r2SCAN predicts that Al1 Re1 Ru1 Si2 [P3m1, No. 156] has a formation energy from the elements of -0.18 eV/atom.
r2SCAN predicts that As2 Ge2 Ni4 Sr1 Th1 [P4/mmm, No. 123] has a net magnetization of 0.00 μB/atom.
r²SCAN+rVV10 predicts that Bi1 Ga1 S3 [Ama2, No. 40] has a calculated E$_{gap}$ of 1.97 eV.
r2SCAN gives interstitial H in Ir16ZnAl15 [Fm-3m] a single-atom hydrogen binding energy in the host of -1.57 eV, a lattice volume expansion due to a single hydrogen interstitial of 4.8 Å^3 and a net cell magnetic moment change ΔM for one added H atom of 0.00 Bohr magnetons.